{"formula": "gas-phase dissociation ZrCl4(thf) → ZrCl4 + THF", "case": "thf: tetrahydrofuran", "xc": "ωB97M-V//ωB97X-D3(BJ)", "remark": "not checked against measurements", "bond cleavage energy at 0 K [eV]": 0.98}
{"formula": "clean Ru(0001)", "case": "pentakis(dimethylamido)tantalum adsorbed, 1.01 nm² cell", "xc": "r2SCAN+rVV10", "dipole moment change per cell upon adsorption (positive end outward = positive) [e Å]": 1.03, "adsorbate-induced work function shift [eV]": -1.90, "ZPE correction to E_ads [eV]": -0.01, "harmonic-limit adsorption entropy at 250 °C, 1 bar [J/(mol K)]": -294}
{"formula": "hydroxylated α-quartz SiO2(0001) (9.7 geminal OH/nm²)", "case": "surface O atom (bonded to Si; accepting an H bond from N, accepting an H bond from O; level with the adsorbate-free surface's top heavy atom) beside reacted HNEtMe (turned into C3H10N (with H from the slab, with no bond to the surface)), coverage 0.70 per nm²", "xc": "r2SCAN on r2SCAN+rVV10 geometries", "remark": "other products may be lower", "ground-state Bader charge of O [e]": -1.50, "Bader charge of O with the core hole (hole charge included) [e]": -0.84}
{"formula": "bare monoclinic HfO2(001)", "case": "etch step *HfBr2 + HBr(g) → *HfBr2-Br + H (on 1 O) (HBr splitting its H-Br bond; once the site has reacted with 2 HBr), 1.06 nm² cell", "xc": "r2SCAN+rVV10", "remark": "other bonds change too; the product isn't quite the equation's; the surface is metastable, as it has a lower form", "zero-point energy correction to the reaction energy, from separated reactants to product [eV]": 0.15}
{"formula": "diffusion of the Cu self-interstitial along the coincidence interface of Al-terminated θ-CuAl2(001) with two sheets of graphene", "case": "matched at 3:20 surface cells, rotated by 15°, graphene strained by 3.5% and -0.4%", "xc": "r2SCAN+rVV10", "remark": "the same calculation in r2SCAN missed its lab check; an idealized interface", "Em along [010] [eV]": 0.42, "Em along [-100] [eV]": 0.42, "migration barrier along the easiest direction, referenced to bulk [eV]": -0.34, "migration barrier in the easiest direction minus the bulk's, plus the segregation energy [eV]": -0.96}
{"formula": "gaseous VMe", "case": "name: methylvanadium", "xc": "B2GP-PLYP-D3(BJ)//ωB97X-D3(BJ)", "remark": "not checked against measurements", "vertical ionization energy [eV]": 6.71, "vertical electron affinity [eV]": 0.58, "adiabatic EA [eV]": 0.61, "VDE (anion) [eV]": 0.62}
{"formula": "WSi2", "sg": "I4/mmm", "case": "free-standing 0.58 nm diameter [110] nanowire, 9 atoms per repeat, as W3Si6", "xc": "r2SCAN", "remark": "partly reconstructed from the ideal cut; magnetic here, unlike the bulk, perhaps spuriously", "max. site magnetic moment [μB]": 0.44, "algebraically smallest magnetic moment on any atom (largest moment defined as positive) [μB]": 0.00, "net magnetic moment per 9-atom cell (sum of atomic moments) [μB]": 1.23}
{"formula": "ordered Sc0.125Al0.875N", "sg": "Cm", "case": "Ni on the Al site (Ni_Al), an ordered alloy, on the 2a site with 4 N neighbours at a mean 1.91 Å, in the growth that favours it most, with chemical potentials relative to the elements of 0 eV for Ni and -2.23 eV for Al", "xc": "r2SCAN with HSE06 band edges", "remark": "the host itself is unstable; the chemical potentials are unsure; the defect may not keep this charge in a larger cell; an unsure finite-size correction; not checked against measurements", "energy of formation for net charge +4 with the electron chemical potential at the VBM [eV]": 1.68}
{"formula": "transition state in the aqueous cleavage of the W-O bond of WO2(OH)-OWO2OH (a cluster model of WO3) by water", "case": "3 further explicit waters, in pure water, hydrolysis; at this point: W-O breaks", "xc": "ωB97M-V/SMD//B3LYP-D4", "bond order (Wiberg) of the W–O linkage to the departing fragment": 0.08, "charge of the central W in Knizia's intrinsic atomic orbital scheme [e]": 2.13, "leaving O atom charge (IAO) [e]": -0.80}
{"formula": "gaseous Al(SiMe3)Cl⁺", "case": "singlet, rearranged, cation of: chloro(trimethylsilyl)aluminium", "xc": "ωB97X-D3(BJ)", "stockholder (Hirshfeld) charge on Al [e]": 0.54, "stockholder (Hirshfeld) charge on Cl [e]": -0.01}
{"formula": "HBr adsorbed on clean Ge(100)-p(2×2) with tilted dimers, 0.8 molecules nm⁻²", "case": "1.28 nm² cell", "xc": "r2SCAN+rVV10", "Q_Bader (mean, before modification) of surface Ge that ends up bonded to 1 added Br [e]": 0.10, "mean Bader charge of surface Ge bonded to 1 added Br, after modification [e]": 0.35, "dbb(Ge–Ge), mean over intact back bonds, before modification, surface Ge bonded to 1 added Br [angstrom]": 2.530, "mean bond distance from surface Ge carrying 1 added Br to its back-bonded Ge neighbours, intact bonds, after modification [angstrom]": 2.476}
{"formula": "the reaction Al(C2H5)2Cl* → Al(C2H5)2* + Cl* on Al/Sc-terminated Al3Sc(111)", "xc": "rev-vdW-DF2", "remark": "this method puts whole depositions too far uphill", "reaction energy for separately adsorbed reactants and products [eV]": -0.07}
{"formula": "amorphous 1:1:2 indium-gallium-zinc oxide", "case": "In atom (with a share of the trapped electrons; neighbours O at 2.05, 2.12, 2.22 and 2.36 Å; nearest metal In at 2.74 Å; 2.78 Å from the defect) at interstitial H (charge -1; as a hydroxyl; nearest metals Ga at 2.4 Å, In at 2.7 Å, In at 2.8 Å, Zn at 3.0 Å and In at 3.0 Å)", "xc": "r2SCAN ΔSCF", "remark": "not checked against measurements; a learned potential made the glass; it may ionize in a larger cell; metals trap two of the electrons, and in HSE06 such forms are almost never as stable as charge +1; includes a lasting rearrangement of the glass; without the cell's charged background, about 0.2 eV higher per unit of positive charge", "In 3d core-level shift (CLS) from the mean In binding energy in the pristine film [eV]": -0.47}
{"formula": "aluminum-doped ZrO2 in the polar Pca2_1 phase, Al on 6.25% of cation sites with compensating V_O on 1.56% of O sites", "case": "(001) film at -1% biaxial strain, one quasi-random Zr30Al2O63 cell, uniform polarization reversal with oxygen crossing the cation planes, through Pbcm", "xc": "PBEsol", "remark": "the same calculation in r2SCAN+rVV10 missed its lab check; real films switch at far lower fields", "Ec,int from the path's maximum slope, forward direction [MV/cm]": 16.2, "homogeneous-switching coercive field from the path's steepest slope, backward [MV/cm]": 12.1}
{"formula": "N occupying the oxygen site in underdense a-InGaZnO4 (ρ = 4.75 g cm⁻³)", "case": "at an O site originally bonded to Zn at 1.95 Å, Zn at 2.00 Å, Zn at 2.05 Å, In at 2.06 Å", "xc": "DD-PBE0", "remark": "a learned potential made the glass; not checked against measurements, and a related check on crystals missed; one site in one model", "(-/+) thermodynamic transition level below the conduction band edge [eV]": 1.44, "(-/+) thermodynamic transition level above the valence band edge [eV]": 2.70}
{"formula": "isolated Re atom on a suspended pristine 1T-SnS2 monolayer", "xc": "r2SCAN+rVV10", "remark": "not checked against measurements", "permeation barrier across the sheet, referenced to the lowest-energy site [eV]": 4.06}